- amorphous La0.9Si0.1O1.55 on Si3Ge: r2SCAN with hybrid band edges (remark: a learned potential made the glass; this method failed its lab check) CBO (insulator − the semiconductor) 2.328 eV, VBO (semiconductor − the insulator) 2.198 eV
- scandium diboride/SiGe(100): r2SCAN with HSE06 band edges (remark: this method failed its lab check) n-type Schottky barrier height 0.37 eV, p-type Schottky barrier height 0.66 eV
- Nb3Pb on AlGaN2(0001): r2SCAN with HSE06 band edges (remark: this method failed its lab check) n-type Schottky barrier height 1.30 eV, p-type Schottky barrier height 2.88 eV
- hexagonal boron nitride (0001) contacted by yttrium phosphide (100): r2SCAN+rVV10 with HSE06 band edges (remark: this method failed a lab check: a barrier's change between two metals on one substrate) n-type Schottky barrier height 2.58 eV, p-type Schottky barrier height 2.93 eV
- RbErS$_2$(10$\bar{1}$4) contacted by FeCo(110): r2SCAN+rVV10 with HSE06 band edges (remark: this method failed a lab check: a barrier's change between two metals on one substrate; 4f levels left out) n-type Schottky barrier height 0.63 eV, p-type Schottky barrier height 2.54 eV
- platinum(111)/aluminum nitride (10$\bar{1}$0) (wurtzite structure): r2SCAN+rVV10 with HSE06 band edges n-type Schottky barrier height 3.58 eV; vs experiment: Pt on AlN: Schottky barrier for electrons 0.9 eV (film, 293 K, apparent barrier, ideality factor 5.5, inhomogeneous interface, 2 nm GaN cap, Si-doped, I-V)
- TaIr3 on GaAs(001): r2SCAN with HSE06 band edges (remark: this method failed its lab check) n-type Schottky barrier height 0.63 eV, p-type Schottky barrier height 0.59 eV
- strontium stannate (010) contacted by YZn(100): r2SCAN+rVV10 with HSE06 band edges (remark: this method failed a lab check: a barrier's change between two metals on one substrate) n-type Schottky barrier height -0.23 eV, p-type Schottky barrier height 3.81 eV
- a-Al$_{0.5}$Si$_{0.5}$O$_{1.5}$N$_{0.17}$ gate dielectric on 4H-SiC: r2SCAN with hybrid band edges (remark: a learned potential made the glass; this method failed a lab check: barrier for electrons) CBO (insulator − the semiconductor) 1.716 eV
- Sr$_3$Ti$_2$O$_7$(001) contacted by zirconium dihydride (101): r2SCAN+rVV10 with HSE06 band edges (remark: this method failed a lab check: a barrier's change between two metals on one substrate) n-type Schottky barrier height -0.01 eV, p-type Schottky barrier height 3.47 eV
- silver(001)/lithium niobate (11$\bar{2}$0) (lithium niobate structure): r2SCAN+rVV10 with HSE06 band edges n-type Schottky barrier height 0.67 eV
- iron tetraboride/germanium(100): r2SCAN with HSE06 band edges (remark: this method failed its lab check) n-type Schottky barrier height 0.58 eV, p-type Schottky barrier height 0.07 eV
- PtGa2 on ZnTe(001): r2SCAN with HSE06 band edges (remark: this method failed a lab check: a barrier's change between two contacts on one III–V crystal; this method failed a lab check: a barrier's change between two nitrides or other such compounds on Si or Ge) n-type Schottky barrier height 1.28 eV, p-type Schottky barrier height 0.68 eV
- Hf$_3$Si$_2$/Ga$_2$AsSb(110): r2SCAN with HSE06 band edges (remark: this method failed a lab check: a barrier's change between two contacts on one III–V crystal; this method failed a lab check: a barrier's change between two nitrides or other such compounds on Si or Ge) n-type Schottky barrier height 0.10 eV, p-type Schottky barrier height 0.32 eV
- scandium monosilicide/beryllium telluride (110): r2SCAN with HSE06 band edges (remark: this method failed a lab check: a barrier's change between two contacts on one III–V crystal; this method failed a lab check: a barrier's change between two nitrides or other such compounds on Si or Ge) n-type Schottky barrier height 1.43 eV, p-type Schottky barrier height 0.98 eV
- cobalt arsenide/zinc oxide (0001): r2SCAN with HSE06 band edges (remark: this method failed its lab check) n-type Schottky barrier height -0.24 eV, p-type Schottky barrier height 2.74 eV
- scandium phosphide/aluminum arsenide (001): r2SCAN with HSE06 band edges (remark: this method failed its lab check) n-type Schottky barrier height 0.60 eV, p-type Schottky barrier height 1.39 eV
- a-Ga$_{0.5}$Si$_{0.5}$O$_{1.5}$N$_{0.17}$ gate dielectric on 4H-SiC: r2SCAN with hybrid band edges (remark: a learned potential made the glass; this method failed a lab check: barrier for electrons) CBO (insulator − the semiconductor) 0.661 eV
- a-P$_{0.7}$Al$_{0.3}$O$_{2.2}$ gate dielectric on gallium antimonide: r2SCAN with hybrid band edges (remark: a learned potential made the glass; this method failed its lab check) CBO (insulator − the semiconductor) 4.07 eV, VBO (semiconductor − the insulator) 4.557 eV
- zinc gallate (111) contacted by indium(101): r2SCAN+rVV10 with HSE06 band edges (remark: this method failed a lab check: a barrier's change between two metals on one substrate) n-type Schottky barrier height 0.65 eV, p-type Schottky barrier height 3.77 eV
- Ti$_2$Ga$_3$/zinc selenide (001): r2SCAN with HSE06 band edges (remark: this method failed its lab check) n-type Schottky barrier height 0.96 eV, p-type Schottky barrier height 1.33 eV
- AlGa$_3$N$_4$(010) [wurtzite (11-20)] contacted by YGe(001): r2SCAN+rVV10 with HSE06 band edges (remark: this method failed a lab check: a barrier's change between two metals on one substrate) n-type Schottky barrier height 1.38 eV, p-type Schottky barrier height 2.35 eV
- Mo2C on Ga2AsP(001): r2SCAN with HSE06 band edges (remark: this method failed a lab check: a barrier's change between two contacts on one III–V crystal; this method failed a lab check: a barrier's change between two nitrides or other such compounds on Si or Ge) n-type Schottky barrier height 1.07 eV, p-type Schottky barrier height 0.74 eV
- tungsten disilicide/gallium arsenide (100): r2SCAN with HSE06 band edges (remark: this method failed a lab check: a barrier's change between two contacts on one III–V crystal; this method failed a lab check: a barrier's change between two nitrides or other such compounds on Si or Ge) n-type Schottky barrier height 0.64 eV, p-type Schottky barrier height 0.59 eV; vs experiment: WSi2 on GaAs: Schottky barrier for electrons 0.7 eV (sputtered WSi2 under Ti-Pt-Au, ideality 1.4)